First-principles data

r²SCAN+rVV10 predicts that neutral Va_Ge (site 1 of 2) in trigonal Zr₂Ge (space group P31m) (Ge-rich case, periodic cell with 27 atoms) has an E_form of 3.71 eV.